DFT results

compound  space group  method  remark  magnetization M [μB/atom]
Ca12CuMg5Ir6O36  No. 2  r2SCAN  the magnetic order is undecided  0.08
Y7BiN7  No. 123  r2SCAN  -  0.00